Calculated properties

an interstitial H atom in amorphous InGaSnZnO of composition In:Ga:Sn:Zn = 2:1:1:2 (charge -1, as a hydroxyl whose O is bonded to Sn at 2.05 Å, In at 2.22 Å, In at 2.58 Å, with the next O 1.46 Å from H) was studied in r²SCAN (remark: a learned potential made the glass; this method's wavenumbers just missed their lab check), where its harmonic O-H stretching frequency equals 2462 1/cm, its O-H bond length equals 1.030 Å and its Bader charge of the hydrogen atom equals 0.61 e.
Within r²SCAN, interstitial H in amorphous In-Hf oxide (In:Hf = 5:1) (charge -1, as a hydroxyl whose O is bonded to In at 2.29 Å, In at 2.32 Å, In at 2.33 Å, with the next O 1.95 Å from H) (remark: a learned potential made the glass; this method's wavenumbers just missed their lab check) is found to have a harmonic O-H stretching frequency of 3444 1/cm, an O-H bond length of 0.982 Å and a Bader charge of the hydrogen atom of 0.59 e.